rev-vdW-DF2//PBE0-D3(BJ) run on gas-phase reaction CH3CH2OH → C2H4 + H2O (remark: the same calculation in ωB97M-V missed its lab check on main-group barriers) finished: activation enthalpy at 298 K (one step) = 235.4 kJ/mol
ωB97M-V//ωB97X-D3(BJ) run on gas-phase dissociative electron attachment e⁻ + BMe2(OEt) → BMe2 + OEt⁻ (remark: not checked against measurements) finished: thermochemical threshold energy at 0 K = 4.29 eV
rev-vdW-DF2 run on dissociation of adsorbed SiFI2 into adsorbed SiFI and an adsorbed I atom on Si-terminated IrSi(011) (axes b < a < c) (remark: the saddle has no imaginary mode on a rigid slab) finished: Si-I distance in the transition state (breaking bond) = 2.78 Å, net Bader charge on the adsorbate in the transition state = 0.19 e, zero-point correction to the forward barrier = -0.01 eV
DFT-HSE06 run on polar Pca2₁ phase of ZrO2 with 6.25 cat.% Ca and 6.25 cat.% W, stress-free, Zr28Ca2W2O64 SQS supercell, one configuration (remark: not checked against measurements) finished: lattice constant a = 5.276 Å, lattice constant b = 5.065 Å, lattice constant c = 5.094 Å
PBE0-D3(BJ)//ωB97X-D3(BJ) run on the gas-phase dissociative electron attachment e⁻ + MoF5Cl → MoF5 + Cl⁻ (remark: not checked against measurements) finished: thermochemical threshold energy at 0 K = -1.49 eV
DFT (LDA) run on yttrium- and fluorine-doped tetragonal Hf0.5Zr0.5O2 (space group P42/nmc) with Y on 6.25% of the cation sites and F on 3.12% of the anion sites, stress-free, Hf15Zr15Y2O62F2 SQS supercell, one configuration (remark: the same calculation in r2SCAN+rVV10 missed its lab check) finished: mean static permittivity (at fixed strain) = 41.7, lowest principal static permittivity (at fixed strain) = 20.9, middle principal static permittivity (at fixed strain) = 49.3, highest principal static permittivity (at fixed strain) = 54.8
PBEsol + Landauer transport run on hcp Ru(0001) / C2/m Al8Mo3(010) junction, bottom-to-top order, 14:1 surface-cell match, maximum strain 2.4%, 9° twist between close-packed rows of successive crystals (remark: the same calculation in r2SCAN missed its lab check on sharp joins of pure metals; an idealized interface; sensitive to the cell, as the crystal has few channels) finished: specific resistance = 52.2 fΩ m², mean electron reflection probability (incident from the lower Ru) = 99.2 %, mean electron reflection probability (incident from the upper Al8Mo3) = 45.0 %, Landauer conductance per area = 0.01380 ×10¹⁵ S/m²
HSE06 on r2SCAN geometries run on amorphous InGaZnO4 of low density (4.75 g/cm³), In atom (neighbours O at 2.07, 2.14, 2.17 and 2.17 Å; nearest metal In at 3.02 Å; 2.03 Å from the defect) with the most spin in its sphere at an O vacancy (charge +1; the missing O was bonded to 3 In; nearest metals In at 2.0 Å, In at 2.2 Å, In at 2.3 Å, Ga at 3.3 Å and Ga at 3.7 Å) (remark: not checked against measurements; a learned potential made the glass; this method's Ga and In couplings were 30 to 70% too small in two measured radicals; the isotropic part lacks core polarization; this form is never the stable one in HSE06) finished: isotropic ¹¹⁵In hyperfine coupling = 2874 MHz, principal ¹¹⁵In hyperfine value (smallest in size) = 2816 MHz, principal ¹¹⁵In hyperfine value (middle in size) = 2820 MHz, principal ¹¹⁵In hyperfine value (largest in size) = 2985 MHz
ωB97M(2)//PBE0-D3(BJ) run on gas-phase reaction Ta(NEtMe)5 + H2O → Ta(NEtMe)4(OH) + HNEtMe (remark: not checked against measurements) finished: reaction enthalpy at 298 K = -44.6 kJ/mol
transition-state theory on optB88-vdW//r2SCAN+rVV10 run on clean C54-TiSi2(001) surface, MoCl5 adsorbed on a full inhibitor layer of trimethoxy(propyl)silane (bound by Si(nPr)(OMe)3 → SiC5H13O2* + CH3O*; 1.3 per nm²), less one molecule per cell,, A = 1.57 nm² per cell (remark: not checked against measurements; the slab has a lower form; with estimated vibrations) finished: Arrhenius activation energy of molecular desorption (400 °C) = 7.49 eV, log10 of the rate constant of molecular desorption in s⁻¹ (250 °C) = -52.9, log10 of the rate constant of molecular desorption in s⁻¹ (400 °C) = -36.7, log10 of the rate constant of molecular desorption in s⁻¹ (550 °C) = -26.5
r2SCAN+rVV10 run on ferroelectric orthorhombic (Pca2_1) ZrO2(001) sandwiched between short-circuited Si-terminated CoSi2(001) electrodes, 8 cation layers thick, fluorite-type CoSi2 strained to match the film, abrupt interfaces, single domain, polarization relative to cubic fluorite (remark: not checked against measurements) finished: out-of-plane electric field in the film (negative if it opposes the polarization) = -0.2 MV/cm
a collision-limit estimate on ωB97M-V//PBE0-D3(BJ) run on gas-phase reaction PBr3 → PBr2 + Br (remark: not checked against measurements) finished: log10 of an upper bound on the high-pressure rate constant in s⁻¹ (200 °C) = -10.0, log10 of an upper bound on the high-pressure rate constant in s⁻¹ (300 °C) = -5.4, log10 of an upper bound on the high-pressure rate constant in s⁻¹ (400 °C) = -2.1
r2SCAN+rVV10 run on amorphous SiO2 with 4.1 OH per nm², carrying the product of O-H* + WF6 → O-WF5* + HF, H2 adsorbed, 1.45 nm² cell (remark: one patch of a glass that a learned potential made; the reference surface relaxed to a lower form; the slab has a lower form) finished: change in the cell's dipole moment on adsorption (positive if its positive end points outward) = -0.02 e Å, zero-point correction to the adsorption energy = 0.05 eV, harmonic entropy of adsorption (250 °C, 1 bar) = -68 J/(mol K)
transition-state theory on HSE06-D3(BJ)//r2SCAN+rVV10 run on amorphous Al2O3 with 7.2 OH per nm², reaction Mo(CO)6 → Mo(CO)5* + CO at a full inhibitor layer of hexanethiol (bound by HexSH + OH* → C6H13S* + H2O; 4.5 per nm²), 1.11 nm² cell, gas at 10 Pa (remark: not checked against measurements; from a constrained structure, not a true saddle; one patch of a glass that a learned potential made; the final products' energy is unknown; the slab has a lower form; with estimated vibrations) finished: log10 of the net rate per site in s⁻¹, ignoring competing reactions (150 °C) = -59.0, log10 of the net rate per site in s⁻¹, ignoring competing reactions (250 °C) = -47.8, log10 of the net rate per site in s⁻¹, ignoring competing reactions (350 °C) = -40.1
ωB97M-V//ωB97X-D3(BJ) run on cleavage of free SiH2(OH2)⁺ into SiH2 and H2O with the charge remaining on SiH2 (remark: not checked against measurements) finished: dissociation energy at 0 K = 2.24 eV
DFT (LDA) run on wurtzite Al0.83Sc0.17N with In on 8.33% of the cation sites, stress-free, one quasi-random Al36Sc8In4N48 cell, single domain (remark: not checked against measurements) finished: piezoelectric constant e33 = 1.98 C/m², piezoelectric constant e31 = -0.71 C/m², piezoelectric constant e15 = -0.35 C/m², piezoelectric constant e31,f of a clamped film = -1.65 C/m²